Calculated properties

TiVS2 (P-3m1); RPA@r2SCAN; energy per atom referenced to the P3̄1m atomic arrangement: -2.193 meV/atom
CsFeMnO₆ (P3̄1c); TPSS (remark: not the ground state; doubtful: it includes the strain energy of another functional's geometry); energy per atom referenced to the P3̄1m atomic arrangement: -4.535 meV/atom
Nb4Ga2BC (P-3m1); MS0 (remark: doubtful: it includes the strain energy of another functional's geometry); energy per atom referenced to the P3̄1m atomic arrangement: 13.69 meV/atom